First-principles data

amorphous InGaZnO4 of low density (5.53 g/cm³), O atom (bonded to 1 Ga and 2 Zn; 3.32 Å from the defect) at interstitial H (charge +1; as a hydroxyl; nearest metals Zn at 2.3 Å, Ga at 2.5 Å, In at 2.6 Å, Zn at 2.8 Å and In at 2.9 Å) / r²SCAN (remark: such values missed their lab check; a learned potential made the glass) / NQCC C_Q for ¹⁷O 4.83 MHz / η (EFG) 0.29